PW6B95-D3(BJ)//ωB97X-D3(BJ) predicts that the product complex of the gas-phase ligand exchange Mo((CH3)3CN)2Cl2 + AlH3 → MoH((CH3)3CN)2Cl + AlH2Cl (total electron spin 0) (remark: not checked against measurements) has an enthalpy at 298 K with respect to the infinitely separated reactants of -185.5 kJ/mol. PW6B95-D3(BJ)//ωB97X-D3(BJ) gives the reactant complex of the gas-phase abstraction Ir(EtCp)(CO)2 + OH → Ir(cyclo[C(CH2CH2)CHCHCHCH])(CO)2 + H2O (2S+1 = 2) (remark: not checked against measurements) an enthalpy at 298 K with respect to the infinitely separated reactants of -66.1 kJ/mol. r2SCAN-D4//ωB97X-D3(BJ) predicts that the product complex of the gas-phase protolysis Ir(EtCp)(CO)2 + CH3OH → Ir(CH3O)(CO)2 + EtCpH (singlet; EtCpH: 1-ethylcyclopentadiene) (remark: not checked against measurements) has an enthalpy at 298 K with respect to the infinitely separated reactants of 27.9 kJ/mol. PW6B95-D3(BJ)//ωB97X-D3(BJ) predicts that the product complex of the gas-phase ligand exchange SnCl2 + Al(N(CH3)2)3 → Sn(N(CH3)2)Cl + Al(N(CH3)2)2Cl (total electron spin 0) (remark: not checked against measurements) has an enthalpy at 298 K with respect to the infinitely separated reactants of -212.1 kJ/mol. r2SCAN-D4//ωB97X-D3(BJ) predicts that a gas-phase ligand-exchange intermediate (reactants Ta(CH₃)F₄ + Al(CH₃)₃, products Ta(CH₃)₂F₃ + Al(CH₃)₂F) (singlet state, old and new bonds both present) (remark: not checked against measurements) has an enthalpy at 298 K with respect to the infinitely separated reactants of -87.9 kJ/mol. PW6B95-D3(BJ)//ωB97X-D3(BJ) gives a gas-phase ligand-exchange intermediate (reactants RuCl₄ + AlI₃, products RuCl₃I + AlClI₂) (singlet state, old and new bonds both present) (remark: not checked against measurements; a ground state's spin is unsure; spin-contaminated) an enthalpy at 298 K with respect to the infinitely separated reactants of -109.2 kJ/mol. ωB97M-V//ωB97X-D3(BJ) gives the reactant complex of the gas-phase abstraction Rh(EtCp)(CO)2 + NH2 → Rh(cyclo[C(CHCH3)CHCHCHCH])(CO)2 + NH3 (2S+1 = 2) (remark: not checked against measurements) an enthalpy at 298 K with respect to the infinitely separated reactants of -12.8 kJ/mol. r2SCAN-D4//ωB97X-D3(BJ) predicts that the reactant complex of the gas-phase ligand exchange CuI + Al(N(CH3)2)3 → Cu(N(CH3)2) + Al(N(CH3)2)2I (singlet) (remark: not checked against measurements) has an enthalpy at 298 K with respect to the infinitely separated reactants of -182.1 kJ/mol.